First-principles data

BiRhRuO6 (Cc); r²SCAN+rVV10; average volume per atom 11.5 Å^3/atom
HfFe4Al8 (I4/mmm); r2SCAN; modulus of elasticity in shear 96 GPa; E 231 GPa
Fe15Al4Ge4O32 (R3); r2SCAN; average volume per atom 10.4 Å^3/atom
Mn2Cu3Al (R-3m); r2SCAN; incompressibility 121 GPa
CoSi (cobalt monosilicide) (P21/c), (100)-oriented surface, no spin; r2SCAN; surface formation energy 1.96 J m-2
Y2TiSnO6 (P21/m); r²SCAN+rVV10; formation energy -3.30 eV/atom
TaVGe2 (P21/m); r2SCAN; magnetic moment 0.00 μB/atom
Co3TeO5 (P3121); r²SCAN+U+rVV10; calculated energy gap 2.94 eV
ZrMn2FeRh4Ga2 (C2/m); r2SCAN; magnetic moment 0.00 μB/atom
Sr2Mg3S5 (C2/m); r2SCAN; magnetic moment 0.00 μB/atom
MoReOs8 (Amm2); r2SCAN; magnetic moment 0.00 μB/atom
Fe3RhO6 (R3); r²SCAN+U; formation energy -1.50 eV/atom
Li2AgF6 (P-1); r2SCAN; average volume per atom 12.7 Å^3/atom
BeV2O6 (P2), (11-1) surface; r2SCAN (remark: may be polar); surface formation energy 0.74 J m-2
TcNi2B2 (C2/m); r2SCAN; magnetic moment 0.00 μB/atom
Be3Zn3P4 (Pmm2); r2SCAN; mass density 3.64 g/cm³; ΔE vs. competing phases 41 meV/atom; cohesive energy 3.20 eV/atom
V3Co2NiSi3 (Amm2); r2SCAN; calculated energy gap 0.00 eV
ordered Mg0.6Cd0.4O (P21/m); r2SCAN; calculated energy gap 0.44 eV
double perovskite Ca2CrOsO6; r2SCAN; calculated energy gap 0.87 eV
ordered AlAs0.5P0.5(112) (P-4m2); r2SCAN; surface formation energy 0.94 J m-2
Mn3Ni4Ge (P4/mmm); r2SCAN (remark: the magnetic order is undecided); site magnetic moment (max.) 3.77 μB; magnetization 1.68 T; magnitude of the spin polarization at the Fermi level 8 %
LiZn2GaSe4(101) (I-42m); r²SCAN+rVV10; surface formation energy 0.63 J m-2
Hf3V7CrAl (P3m1); r2SCAN; formation energy 0.00 eV/atom
Ti7Co3Zn2C7 (P4/mmm); PBEsol (remark: the magnetic order is undecided); magnetic moment 0.00 μB/atom